Calculations on a free-standing fluorite (Fm-3m) CeO2(100) slab with 6 cation layers (with 1 × (O added as a peroxide) on each face per 29 Å² cell) with HSE06 on r²SCAN+rVV10 geometries (remark: not checked against measurements) yield a specific surface energy (mean of both faces, relative to the crystal and free O2 at 0 K) of 1.45 J/m², a relative energy with respect to bulk fluorite (Fm-3m) and gas-phase O2 at 0 K of 445.1 meV per cation, a chemisorption energy per O from O2 as a peroxo species on the bare film (negative when favoured) of -0.147 eV, a magnitude of the vacuum-level step across the film of 0.00 eV and a Δ(E_vac − E_VBM) relative to the bare film (bulk VBM, mean of the two faces) of 0.42 eV.
Calculations on a bilayer of α-In2Se3-type In2S3 (fourfold side up) on α-In2Se3-type In2S3 (fourfold side down) sliding from AbBcA BaCcB to AbBcA CbAaC stacking (at -4% biaxial strain, sites lettered from the bottom, anions in capitals) with r²SCAN+rVV10 (remark: not checked against measurements; a layer's own planes slip at some shifts, so it may keep its form only by symmetry) yield a lattice parameter fixed to that of the isolated monolayer at the same strain of 3.713 angstrom, a change in the electrostatic potential step (top vacuum minus bottom vacuum) of -6.4 mV, a switchable P_2D (half the absolute change in vertical dipole per area) of 0.028 pC/m, a layer-layer binding energy of 16.50 meV/Å² and a peak interlayer shear stress τ_max of 309 MPa.
Calculations on Re_4 cluster on the clean ZrN(100) surface (lowest form found, unreacted with the surface) with RPBE (remark: the same calculation in r2SCAN+rVV10 missed its lab check; the program warned about an electronic state) yield an energy required to detach a single atom from the cluster onto the bare surface as an isolated adatom of 2.67 eV.
Calculations on an O atom (neighbours In at 2.05 Å (which has 5 O), In at 2.07 Å (5 O), In at 2.09 Å (6 O)) in amorphous In2O3 (defect-free, quenched sample 6, 1 eV broadening, energy scale calibrated to ZnO's measured peak) with r²SCAN with a full core hole (remark: not checked against measurements; a learned potential made the glass) yield a X-ray absorption cross-section σ at O K-edge peak 1 of 3 of 1.00 Mb, an O K-edge XAS peak cross-section (peak 2 of 3) of 0.76 Mb and an absolute height of the 3rd of 3 oxygen K-edge absorption peaks of 0.40 Mb.
With r²SCAN molecular dynamics, we obtain for the recoil ejection of HfCl from the surface of monoclinic HfO2(-111), starting from the bare surface, with 2 Cl put in place of O at 3.1 per nm² (kick along the outward normal to the group HfCl as a whole with ligands that it shared with its neighbours, which has 4 Hf-O, 1 Hf-Cl and 1 Cl-Hf bonds to the surface and whose Hf lies 2.33 Å below the highest atom, 1.31 nm² cell at 0 K) (remark: not checked against measurements; it probably has to squeeze past another atom; the threshold for a recoil of one of its atoms alone could be quite different) an Eth (Hf ejected as HfClO2) of 24.6 eV.
Calculations on migration of the complex of substitutional Mg and a vacancy on Al sites along the Σ3 (111) symmetric tilt grain boundary about [1-10] in CsCl-structured IrAl with DFT-r2SCAN (remark: not checked against measurements) yield a defect formation energy at the boundary minus that of the same defect in bulk IrAl of 1.71 eV.
With rev-vdW-DF2, we obtain for solid Fe(C10H14O2)(CO)3 (C10H14O2 has SMILES CC(=O)OC1=CCC(C)(C)C=C1) (molecular crystal, space group P21/c, 4 formula units per primitive cell) a volumetric mass density of 1.540 g/cc and a unique-axis length of 13.979 angstrom.
With PW6B95-D3(BJ)//ωB97X-D3(BJ), we obtain for the gas-phase formation of MoBrF5 and HF from MoF6 and HBr by protonolysis (remark: the same calculation in ωB97M-V missed its lab check on transition metals' reaction enthalpies) a ΔrH(298 K) of 22.2 kJ/mol.